Simulation summary

ordered Ge0.5Si0.5C (space group R3m, no. 160) by rev-vdW-DF2 -> volume 12.1 Å3/atom
SrHg4Ge3 (space group P4/mmm) by PBEsol+D3(BJ) -> enthalpy of formation -0.18 eV per atom
V6WPd (space group I4/mmm, no. 139) by r2SCAN meta-GGA -> volume 13.7 Å3/atom
La2CoAg (space group P21/m, no. 11) by MVS -> DOS within ~0.2 eV of EF 0.745 states/eV per atom
Fr2AgCl6 (space group Fm-3m, no. 225), external pressure of 1.5 GPa by r2SCAN meta-GGA -> DOS within ~0.2 eV of EF 0.474 states/eV per atom
ordered TaSe0.25S2.75 (space group Pm, no. 6), (010) in-plane biaxial strain of -1% by rev-vdW-DF2 -> volume 18.6 Å3/atom
Mg6SnSiO2 (space group P4/mmm, no. 123) by r2SCAN meta-GGA -> theoretical band-gap energy 0.00 eV
AuZn5 (space group Amm2) by PET-MAD-S 1.6 (machine-learned potential) -> enthalpy of formation -0.10 eV per atom